1. MoSe2Te10Ti4W in No. 8: HSE06 hybrid DFT N(E) within ~0.4 eV of E_F 0.495 states/eV per atom
2. perovskite-type BCeRh3: DFT (PBEsol) (remark: doubtful: the average over energy may be far from the value at the Fermi level itself, and can even change the other way) N(E) within ~0.4 eV of E_F 2.861 states/eV per atom
3. CPSb2Ti4 in No. 164, antimony-site lead, 1 in every 8 substituted: MGGAC N(E) within ~0.4 eV of E_F 0.591 states/eV per atom
4. Ag2AlInPd2Zr2 in No. 115, indium-site tin, 1 in every 4 substituted: HSE12s N(E) within ~0.4 eV of E_F 0.299 states/eV per atom
5. Ba3Pd2Zn4 in No. 12, zinc-site nickel (next to 1 Pd and 2 Zn), 1 in every 12 substituted: r²SCAN+rVV10 N(E) within ~0.4 eV of E_F 0.581 states/eV per atom
6. AlCuPt2 in No. 47: optB88-vdW N(E) within ~0.4 eV of E_F 0.242 states/eV per atom
7. La2Zn5Al3 in P-4m2: r2SCAN meta-GGA N(E) within ~0.4 eV of E_F 0.416 states/eV per atom
8. CoFe6Ni4Pt in No. 8: r2SCAN meta-GGA N(E) within ~0.4 eV of E_F 0.740 states/eV per atom, degree of spin polarisation around E_F -64.15 %, largest atomic spin magnetic moment 3.031 Bohr magnetons
9. AlCa2Ge3Zn4 in No. 115, neutral germanium-on-aluminum antisite, 40-site supercell: vdW-DF-cx N(E) within ~0.4 eV of E_F 0.184 states/eV per atom
10. As2AuLaZn in No. 156, neutral missing zinc atom, 45-site supercell: r2SCAN meta-GGA N(E) within ~0.4 eV of E_F 0.162 states/eV per atom
11. AgCu4Ge3La2 in No. 115, neutral germanium-on-copper antisite (site 2 of 3), 30-site supercell: HSEsol N(E) within ~0.4 eV of E_F 0.340 states/eV per atom
12. PSSb2Sc4 in No. 10, neutral antimony-on-sulfur antisite, 32-site supercell: DFT (PBEsol) N(E) within ~0.4 eV of E_F 0.347 states/eV per atom
13. Ga5Mg6N in No. 167, neutral magnesium interstitial, 24-site supercell: GAM N(E) within ~0.4 eV of E_F 0.325 states/eV per atom
14. Ir5P2Sc2 in No. 123, iridium-site silver (14-fold site), 1 in every 20 substituted: r2SCAN meta-GGA N(E) within ~0.4 eV of E_F 0.295 states/eV per atom
15. Zr4GaSnN2 in P-6m2, neutral Ga-on-Zr antisite (site 1 of 2), 32-atom cell: HSE12s N(E) within ~0.4 eV of E_F 0.348 states/eV per atom
16. Cu4Ni3 in No. 160, copper-site silver (site 1 of 4), 6.25% Ag doping: r²SCAN+rVV10 N(E) within ~0.4 eV of E_F 0.712 states/eV per atom, degree of spin polarisation around E_F -52.36 %, total spin moment per cell 7.241 Bohr magnetons, largest atomic spin magnetic moment 0.762 Bohr magnetons
17. Mn4P2U in No. 136: r2SCAN meta-GGA N(E) within ~0.4 eV of E_F 1.343 states/eV per atom
18. Sr2AgGa in Amm2, Ba substituting for Sr (next to 4 Ag and 3 Ga), 1 in 12: r²SCAN+D4 N(E) within ~0.4 eV of E_F 0.754 states/eV per atom
19. SbSc3Se2 in No. 15: HSE06 hybrid DFT N(E) within ~0.4 eV of E_F 0.433 states/eV per atom
20. STeW in No. 216: HSE06 hybrid DFT N(E) within ~0.4 eV of E_F 0.557 states/eV per atom
21. AgScZn2 in No. 225: WC N(E) within ~0.4 eV of E_F 0.385 states/eV per atom
22. MoS4Zr in No. 164: HSEsol N(E) within ~0.4 eV of E_F 0.163 states/eV per atom
23. AuPtTi in No. 107, neutral titanium-on-gold antisite, 27-site supercell: HSE06 hybrid DFT N(E) within ~0.4 eV of E_F 0.477 states/eV per atom
24. Bi3OSe3 in No. 176, oxygen-site fluorine, 1 in every 4 substituted: DFT (PBEsol) (remark: doubtful) N(E) within ~0.4 eV of E_F 0.392 states/eV per atom